First-principles data

Calculations on orthorhombic NiTa2S5 [Cmcm] with r2SCAN+rVV10 yield a density of 6.12 g/cm³, an energy above competing phases of 1 meV/atom and a cohesive energy of 5.69 eV/atom.

With PBE, we obtain for TbPtSi [Pnma] a density of 11.16 g/cm³, an energy above competing phases of -80 meV/atom and a states at Fermi level of 0.46 per eV per atom.